tetragonal Sc2CuIn8 (P4/mmm); r2SCAN; per-atom electron population of the occupied In(5p) states 2.1; E_F-referenced center of mass of the occupied In 5p partial DOS -3.62 eV
Sc3AuZn (Cmcm); r2SCAN; net magnetic moment μ 0.00 μ_B/atom
Mg5Ag5Zn2 (R-3m); r2SCAN; plasma energy 6.80 eV; root mean square (RMS) electron velocity on the Fermi surface 10.8 ×10⁵ m/s; resistivity–mean free path product (ρλ) 12.0 ×10⁻¹⁶ Ω m²; lowest free-carrier plasma energy 5.56 eV; maximum plasma energy ħω_p 7.34 eV; figure of merit ρλ along the optimal transport axis 10.6 ×10⁻¹⁶ Ω m²
monoclinic C20H11NO2 (C2/c); r2SCAN+rVV10; per-atom electron population of the occupied N(2p) states 3.3; occupied N 2p band center relative to the valence band maximum -6.81 eV
Hf3Pd7 (C2/m); r2SCAN; interband ε_2 at 3 eV 21; interband ε_2 at 5 eV 12
TiAsSe (Immm); r2SCAN; nearest-neighbour As–As distance 2.47 Å; Ti–Se nearest-neighbor distance 2.61 Å
tetragonal Sr2Pb2SmCu3O8 (P4/mmm); r2SCAN; Néel temperature T_N with the 4f magnetic moments neglected 222 K; mean-field transition temperature T_MF without 4f moments 384 K; Curie–Weiss temperature excluding 4f moments -326 K; energy span of the magnon dispersion 454 meV; max. magnon speed 140 km/s; lowest magnon velocity 4.3 km/s
Rb2LiGdI6 (Fm-3m); r2SCAN+rVV10; density of states effective mass for electrons 26 m0; conduction band effective density of states N_c at 300 K 3.3e+21 cm^-3; energy offset of the next same-spin conduction band 0.04 eV; energy separation to the opposite-spin conduction band minimum 0.68 eV; m_h* 1.2 m0; hole density-of-states effective mass 4.5 m0
CaAcAlS4 (P21/m); HSE06; calculated band gap E_g 2.77 eV
CoIn8 (P-62m); r2SCAN (remark: metallic, and in good metals electrons carry most of the heat); Pugh's ratio B/G 2.81; longitudinal speed of sound 3.04 km/s; shear-wave speed c_s 1.50 km/s; Debye velocity 1.68 km/s; Debye temperature θ_D 175 K; minimum phonon thermal conductivity 0.41 W/(m K)
orthorhombic Ca2MgZn2 (Cmmm); r2SCAN; interband ε_2 at 3 eV 4.8; interband ε_2 at 5 eV 2.8
Sr2Mg5Zn4 (C2/m); r2SCAN; spectral width of the indefinite-permittivity range 0.00 eV; average imaginary part of the interband relative permittivity (800–2500 nm) 39